Calculated properties

At the PBE level, pilsenite (Bi4Te3) in #166 (+3% equibiaxial strain in (0001)) shows an εzz (z normal to the (0001) plane) of -3.545 %.
According to PBE, In6SbAs2P3 in #157 (-2% equibiaxial strain in (0001)) has an εzz (z normal to the (0001) plane) of 1.064 %.
According to r²SCAN, Cd5S3Se2 in #160 (+1% equibiaxial strain in (0001)) has an εzz (z normal to the (0001) plane) of -0.894 %.
At the PBEsol level, rhombohedral BiFeO3 in R3c (+3% biaxial strain in the (0001) plane) shows an εzz (z normal to the (0001) plane) of -2.297 %.